Simulation summary

Within DFT-HSE06, LiAlGeSi6As2 [P3m1] is found to have a κL along the highest-κL direction (BTE, HSE06, 300 K) of 36.49 W/m·K.